Computed values

trigonal Sn2Ti6C5 in P-3m1
functional: DFT-r2SCAN
volume per atom: 12.7 Å3/atom

orthorhombic Ni4SmSi in Cmmm
functional: DFT-r2SCAN
volume per atom: 13.6 Å3/atom